Calculated properties

r2SCAN+rVV10 run on wurtzite Al0.75Sc0.25N in which Be replaces 8.33% of the cations and O replaces 8.33% of the anions, zero stress, one Al32Sc12Be4N44O4 special quasirandom structure (SQS), single-domain finished: electronic (clamped-ion) part of the piezoelectric coefficient e33 = -0.50 C/m², internal-strain term of e33 = 2.86 C/m², frozen-ion elastic constant C33 = 385 GPa
r2SCAN+rVV10 run on OH-terminated amorphous HfO2 (6.7 OH nm⁻²), inhibitor layer of trimethylamine (bound by NMe3 → NMe3*), supercell area of 1.19 nm² (remark: this method missed its lab check on layers' densities and losses; one more molecule would fit; one patch of a glass that a learned potential made; this layer may not form) finished: reaction energy per additional molecule on increasing the coverage from 0.8 to 1.7 nm⁻² = -0.73 eV, reaction energy per additional molecule on increasing the coverage from 1.7 to 2.5 nm⁻² = -0.57 eV
ωB97M-V/SMD//B3LYP-D4 run on aqueous cleavage of the B-O bond of [B(OH)F2-OSiH3]⁻ (a cluster model of borosilicate glass) by H3PO4, with 3 extra water molecules treated explicitly, 1 mol L⁻¹ etchant, via a dissociative pathway (remark: this method missed its lab check; no saddle was found, so a constrained structure stands in for it) finished: electronic energy at the second saddle point (forming B···O bond) with the separated reactants taken as zero = 4.2 kJ mol⁻¹
rev-vdW-DF2 on r2SCAN+rVV10 geometries run on carbon-doped oxide (SiCOH) with two CH3 for every three Si (amorphous Si27C18O45H54 model), reaction Si-CH3 + NH3 → Si-NH2 + CH4 of one molecule with one Si-CH3 bond, for one 1.83 Å Si–C bond selected for low transition-state energy, attacked Si coordinated by 3 O and 1 C, leaving C by 3 H and 1 Si, at 110°, 110° and 113° to the breaking bond (remark: not checked against measurements; the glass is a bond-switching model) finished: energy of the pre-reaction complex relative to the gas-phase molecule and the bare glass = 0.41 eV
rev-vdW-DF2 run on adsorbed CH2CNH on the Si-terminated (011) facet of IrSi (axes chosen so that b < a < c) finished: vibrational zero-point energy change accompanying adsorption = 0.12 eV, q_Bader(ads) = -1.06 e, adsorbate-induced work function change, one adsorbate per 1.57 nm² = -0.46 eV, highest harmonic vibrational frequency of the adsorbate = 3363 cm^-1
ωB97X-D3(BJ) run on gaseous Sb(OH)⁻, doublet, anion of: hydroxoantimony finished: distance between Sb and O = 2.056 Å
HSE06 ΔSCF on r2SCAN+rVV10 geometries run on hydroxylated m-ZrO2(-111) at a bridging OH coverage of 4.5 nm⁻², C atom (bonded to H and 2 C; one of 3 alike) of intact adsorbed pyridine, adsorbed at a surface density of 0.75 × 10¹⁴ per cm² (remark: its lab check passed, but had no case like this) finished: BE(C 1s) relative to E_vac of the surface prior to adsorption (single-line experimental calibration) = 290.42 eV
HISS run on alpha-alumina (space group #167), bromine-on-oxygen substitution, M_tot = 0 μ_B at q = +5, M_tot = 1 μ_B at q = +4 (remark: it has rearranged away from the named sites; one charge is never the lowest (negative U); an unsure charge correction) finished: configuration coordinate displacement ΔQ for the +5/+4 transition = 3.03 amu^½ Å, largest atomic displacement between the +5 and +4 charge states = 0.28 Å
RPBE//rev-vdW-DF2 run on carbon-depositing step CHCC(C)CHCHC* → CHCCCHCHC* + C* on the (211) face of iridium (remark: a much lower path may exist) finished: activation barrier relative to the adsorbed reactant = 1.89 eV
r2SCAN run on monoclinic B4C (boron carbide) (space group #8), phosphorus interstitial (remark: the spin is unsure; a lower state may be missing; this charge state isn't settled) finished: m_loc(P), q = +2, PAW-sphere projection = 0.01 μ_B, m_loc(P), q = 0, PAW-sphere projection = 0.04 μ_B
HSE06 on r2SCAN geometries run on low-density non-crystalline InGaZnO4 (mass density 5.53 g/cm³), In atom (bonded to 5 O; 2.87 Å from the defect) at an O vacancy holding one H (charge -1; as H on metal; the missing O was bonded to 2 In and 1 Ga; nearest metals In at 1.4 Å, In at 2.1 Å, Ga at 2.7 Å, Ga at 3.2 Å and Zn at 3.2 Å) (remark: such values missed their lab check, which had only other elements; a learned potential made the glass; it may ionize in a larger cell; metals trap two of the electrons, and in HSE06 such forms are almost never as stable as charge +1) finished: QCC C_Q for In-115 = -92 MHz
LAK on r2SCAN geometries run on amorphous Ga2O3, Ga atom (bonded to 4 O; to 5 O without the defect; 2.23 Å from the defect) at an O vacancy (charge 0; the missing O was bonded to 3 Ga; nearest metals Ga at 1.5 Å, Ga at 1.7 Å, Ga at 2.2 Å, Ga at 3.3 Å and Ga at 3.5 Å) (remark: such values missed their lab check; a learned potential made the glass) finished: ⁷¹Ga quadrupolar coupling constant C_Q = -22.0 MHz
HSE06 run on a Ga vacancy near the interface of Al2O3 on GaN(0001), 0.8 Å into the GaN from interface 1, the Ga face, (0001), of GaN against Al2O3, at a site bonded to 3 N + 1 O (remark: one site in one model; includes a wider rearrangement of the stack; not converged with the cell's size; this method missed its lab check) finished: effective U for charge state -2 = 0.51 eV
r2SCAN+rVV10 run on Si-doped tetragonal Hf0.5Zr0.5O2 (P42/nmc) with 3.12% of the cation sites substituted, unstressed, disorder represented by a single Zr16Hf15SiO64 quasirandom cell finished: average Z*_Born(Si) = 3.78 e, average Z*_Born(Hf) = 5.30 e, average Z*_Born(Zr) = 5.40 e, average Z*_Born(O) = -2.65 e
r2SCAN+rVV10 run on chlorinated rutile TiO2(110), with 2.6 terminal Cl and 2.6 bridging Cl per nm², surface O atom (bonded to 2 Ti; 1.2 Å below the surface's top heavy atom; one of 3 alike) finished: minimum O–Ti bond length = 1.78 Å, largest bond length d(O–Ti) = 1.82 Å
PBE0-D3(BJ)/SMD//B3LYP-D4 with 12 explicit outer waters run on aqueous-phase conversion of [Ga(H2O)6]³⁺ to [Ga(C2H6O2)(H2O)4]³⁺ by uptake of neutral C2H6O2 and loss of 2 H2O, ligand, in any protonation state: ethylene glycol (remark: the same calculation in ωB97M-V/SMD missed its lab check; the method's mean absolute error on like measurements is 2.2 log units) finished: log K for binding at 25 °C = 0.3